crystal; space group; case; functional; calculated bandgap [eV]
BaVO2S; Pmm2, #25; +0.75% uniaxial strain along [010]; DFT-PBEsol; 0.00